With r2SCAN+D3(BJ), we obtain for ordered ZrS1.25Se0.75 (space group Cm) a density of 4.434 g/cm³, a mean NN distance of 2.567 Å, a cell parameter a of 26.02 Å, a unit-cell parameter b of 3.613 Å, a c lattice constant of 6.249 Å and an interaxial angle β in the conventional cell of 103.7 °. With GGA-PBEsol, we obtain for ZnInGe (space group P4/nmm) a density of 7.034 g/cm³, a mean NN distance of 2.731 Å and a ⟨d⟩ from the Ge site to its 8 NNs of 2.795 Å. Calculations on ordered Sn0.25Ge0.75S0.5Se1.5 (space group Pm) with r2SCAN+D3(BJ) yield a density of 5.250 g/cm³, a mean NN distance of 2.516 Å, a cell parameter a of 6.251 Å, a unit-cell parameter b of 3.611 Å, a c lattice constant of 12.26 Å and an interaxial angle β in the conventional cell of 90.29 °. With rVV10, we obtain for GaSbSeTe2 (space group Cm) a density of 5.560 g/cm³, a mean NN distance of 2.789 Å and a mean separation ⟨d⟩ between gallium and its 6 closest neighbors of 3.153 Å. Calculations on NiAs-type PtBi (space group P63/mmc) with GGA-PBEsol yield a density of 14.87 g/cm³, a mean NN distance of 2.852 Å and a mean separation ⟨d⟩ between platinum and its 6 closest neighbors of 2.852 Å. Calculations on Ni2CuAl (space group I4/mmm) with r²SCAN yield a density of 7.673 g/cm³, a mean NN distance of 2.468 Å, a cell parameter a of 3.734 Å, a c lattice constant of 6.456 Å and a min. NN distance for Ni of 2.468 Å. With r²SCAN, we obtain for SrCuSn (space group P6_3/mmc) a density of 5.483 g/cm³, a mean NN distance of 2.875 Å, a cell parameter a of 4.428 Å, a c lattice constant of 9.625 Å and a ⟨d⟩ from the Sn site to its 3 NNs of 2.557 Å. Calculations on SnSH2 (space group Cm) with rVV10 yield a density of 2.952 g/cm³, a mean NN distance of 1.695 Å, a cell parameter a of 6.599 Å, a unit-cell parameter b of 3.794 Å, an interaxial angle β in the conventional cell of 108.8 ° and a ⟨d⟩ from the Sn site to its 3 NNs of 2.640 Å. Calculations on ScPt2Si2 (space group C2/m) with r²SCAN yield a density of 9.895 g/cm³, a mean NN distance of 2.483 Å, a cell parameter a of 5.420 Å, a unit-cell parameter b of 6.662 Å, a c lattice constant of 5.166 Å and an interaxial angle β in the conventional cell of 117.9 °. Calculations on ordered Rb2PdAs1.5P0.5 (space group Pm) with r²SCAN yield a density of 4.417 g/cm³, a mean NN distance of 2.803 Å, a cell parameter a of 6.739 Å, a unit-cell parameter b of 6.151 Å, a c lattice constant of 8.054 Å and an interaxial angle β in the conventional cell of 114.1 °. Experimentally, unstrained GaN (zincblende, F-43m) has a density of 6.095 g/cm³. Calculations on zinc-blende GaN (space group F-43m) (-1.6% biaxial strain in the (001) plane) with r²SCAN yield a density of 6.171 g/cm³, a mean NN distance of 1.942 Å, a minimum first-shell distance around Ga of 1.942 Å, a longest Ga bond length in the first coordination shell of 1.942 Å and an out-of-plane strain normal to (001) of 1.706 %. With r²SCAN, we obtain for Li6AsBi (space group P-6m2) a density of 3.680 g/cm³, a mean NN distance of 2.609 Å, a cell parameter a of 4.569 Å, a c lattice constant of 8.125 Å and a ⟨d⟩ from the Bi site to its 11 NNs of 2.864 Å. With r²SCAN, we obtain for Be3Zn5S7Se (space group P3m1) a density of 3.784 g/cm³, a mean NN distance of 2.220 Å, a cell parameter a of 3.698 Å, a c lattice constant of 24.36 Å and a ⟨d⟩ from the Be site to its 4 NNs of 2.195 Å. With HSE06, we obtain for NaAg3Br3I (space group P4/mmm) a density of 5.575 g/cm³, a mean NN distance of 2.943 Å, a cell parameter a of 5.887 Å, a c lattice constant of 6.130 Å, a mean separation ⟨d⟩ between sodium and its 6 closest neighbors of 2.984 Å and a mean separation ⟨d⟩ between silver and its 6 closest neighbors of 2.984 Å. Calculations on SiSeSF5 (space group Cm) with r2SCAN+D3(BJ) yield a density of 3.245 g/cm³, a mean NN distance of 1.813 Å, a cell parameter a of 13.22 Å, a unit-cell parameter b of 3.451 Å, a c lattice constant of 5.270 Å and an interaxial angle β in the conventional cell of 94.89 °. With r2SCAN+D3(BJ), we obtain for ordered WSe0.5S0.5Te (space group P1) a density of 8.834 g/cm³, a mean NN distance of 2.527 Å, a cell parameter a of 6.720 Å, a unit-cell parameter b of 6.722 Å, a c lattice constant of 7.938 Å and a mean separation ⟨d⟩ between selenium and its 3 closest neighbors of 2.532 Å. With r²SCAN, we obtain for La2YFeRu2Si6 (space group C2) a density of 5.968 g/cm³, a mean NN distance of 2.519 Å, a cell parameter a of 7.031 Å, a unit-cell parameter b of 11.94 Å, a c lattice constant of 5.726 Å and an interaxial angle β in the conventional cell of 113.3 °. With r²SCAN, we obtain for ordered ZnSe0.6Te0.4 (space group R3m) a density of 5.433 g/cm³, a mean NN distance of 2.489 Å, a cell parameter a of 4.139 Å, a c lattice constant of 50.63 Å and a ⟨d⟩ from the Zn site to its 4 NNs of 2.535 Å. With r²SCAN, we obtain for Ca2CoNiIn4 (space group Amm2) (remark: doubtful: a missing or small moment may come from starting with too little spin, or none) a density of 6.408 g/cm³, a mean NN distance of 2.722 Å, a cell parameter a of 7.557 Å, a unit-cell parameter b of 4.302 Å, a c lattice constant of 10.47 Å and a ⟨d⟩ from the Co site to its 9 NNs of 2.818 Å. With r²SCAN, we obtain for Ga6P4AsSb (space group P3m1) a density of 4.649 g/cm³, a mean NN distance of 2.400 Å, a cell parameter a of 3.947 Å, a c lattice constant of 19.56 Å and a ⟨d⟩ from the Ga site to its 4 NNs of 2.429 Å. With r²SCAN, we obtain for ScZn2 (space group Cmmm) a density of 5.692 g/cm³, a mean NN distance of 2.643 Å, a cell parameter a of 4.312 Å, a unit-cell parameter b of 7.459 Å, a c lattice constant of 3.188 Å and a min. NN distance for Zn of 2.487 Å. Calculations on Sr2Si3GeO10 (space group P-1) with r²SCAN yield a density of 4.662 g/cm³, a mean NN distance of 1.765 Å, a cell parameter a of 5.397 Å, a unit-cell parameter b of 5.483 Å, a c lattice constant of 6.717 Å and a ⟨d⟩ from the Sr site to its 7 NNs of 2.500 Å. With r2SCAN+D3(BJ), we obtain for AsP3Te6 (space group Cm) a density of 5.591 g/cm³, a mean NN distance of 2.603 Å, a cell parameter a of 14.52 Å, a unit-cell parameter b of 3.899 Å, a c lattice constant of 9.809 Å and an interaxial angle β in the conventional cell of 92.93 °. Calculations on TiNb2Al9 (space group P-3m1) with r²SCAN yield a density of 4.232 g/cm³, a mean NN distance of 2.782 Å, a cell parameter a of 5.611 Å, a c lattice constant of 6.859 Å, a mean separation ⟨d⟩ between titanium and its 12 closest neighbors of 2.792 Å and a mean separation ⟨d⟩ between niobium and its 12 closest neighbors of 2.810 Å. With HSE06, we obtain for LiY2RuO6 (space group P2_1/c) (remark: not the ground state) a density of 5.659 g/cm³, a mean NN distance of 2.007 Å, a cell parameter a of 5.259 Å, a unit-cell parameter b of 5.654 Å, a c lattice constant of 9.118 Å and an interaxial angle β in the conventional cell of 124.2 °. With r2SCAN+D3(BJ), we obtain for HfTiSnPtSe8 (space group P2/m) a density of 6.808 g/cm³, a mean NN distance of 2.582 Å, a cell parameter a of 6.400 Å, a unit-cell parameter b of 3.714 Å, a c lattice constant of 12.03 Å and an interaxial angle β in the conventional cell of 90.63 °. Calculations on CeCuSeTe (space group R-3m) with GGA-PBEsol yield a density of 6.867 g/cm³, a mean NN distance of 2.735 Å, a cell parameter a of 4.578 Å, a c lattice constant of 32.79 Å and a ⟨d⟩ from the Ce site to its 10 NNs of 3.142 Å. With r²SCAN, we obtain for L12 VRh3 (+2.4% uniaxial deformation along [001]) a density of 11.00 g/cm³, a mean NN distance of 2.650 Å, a minimum first-shell distance around V of 2.650 Å, a longest V bond length in the first coordination shell of 2.692 Å and a mean transverse normal strain of -0.688 %. With r²SCAN, we obtain for BaCdCO3F2 (space group P6_3/m) a density of 5.404 g/cm³, a mean NN distance of 1.817 Å, a cell parameter a of 4.965 Å, a c lattice constant of 10.01 Å and a ⟨d⟩ from the Cd site to its 5 NNs of 2.258 Å. With HSE06, we obtain for ScInSe2 (space group R3m) a density of 5.141 g/cm³, a mean NN distance of 2.852 Å, a cell parameter a of 3.899 Å, a c lattice constant of 23.38 Å and a ⟨d⟩ from the Sc site to its 6 NNs of 2.719 Å. Calculations on L12 NbCo3 with r²SCAN yield a density of 9.587 g/cm³, a mean NN distance of 2.547 Å, a cell parameter a of 3.602 Å and a ⟨d⟩ from the Co site to its 12 NNs of 2.547 Å. Calculations on V6CN5 (space group Amm2) with r²SCAN yield a density of 5.785 g/cm³, a mean NN distance of 1.922 Å, a cell parameter a of 5.358 Å, a unit-cell parameter b of 8.519 Å, a c lattice constant of 4.876 Å and a mean distance between the V site and its first-shell neighbors of 1.999 Å.